CaGa4In2 (space group Cmcm, #63)
functional: r²SCAN
interband ε2 (0.5 eV): 32
interband ε2 (0.75 eV): 16
interband ε2 (1 eV): 27
interband ε2 (1.25 eV): 39
interband ε2 (1.5 eV): 43
interband ε2 (2 eV): 37